Crystal; Symmetry; Theory; Modulus of elasticity in shear [GPa]; Young's modulus [GPa]; experiment
Ca4In2O; I41/amd; r²SCAN; 38; 90; -
IrN2Y; #166; r²SCAN; 169; 416; -
Mn3O6Pt; #65; r2SCAN+U; 75; 198; -
AcFO; #216; r²SCAN; 50; 132; -
GeMgN2; #122; r2SCAN+rVV10; 86; 220; -
AlC2Hf4; #63; r²SCAN; 115; 280; -
MnAl2Sb2Te; P3m1; r2SCAN+rVV10; 22; 58; -
BiLaPd; #216; r²SCAN; 35; 90; Young's modulus 83 GPa (half-Heusler, polycrystal, PEM)